First-principles data

Compound & Space group & Theory & Remark & Mixing energy relative to TaRh and TaAu in the P4/mmm structure [meV/atom] \\
\hline
tetragonal Ta4Rh3Au & I4/mmm, tetragonal & SCAN & doubtful: it includes the strain energy of another functional's geometry & -5.635 \\